Calculated properties

Task: estimate the PBEsol result for FePtF₆ (R3̄, No. 148).
Answer: E_form -1.6 eV atom⁻¹

Task: estimate the SevenNet-l3i5 (machine-learned potential) result for Zn₂Ga₂N₂SO (Pm, No. 6).
Answer: E_form -0.6 eV atom⁻¹

Q: What does M06-HF give for KAl₂TaO₆ (R3̄, No. 148)?
A: The computed band-gap energy is 12.8 eV.

Task: estimate the MACE-MPA-0 (machine-learned potential) result for Ag₇Cu (Fm3̄m, No. 225).
Answer: bulk elastic modulus 87 GPa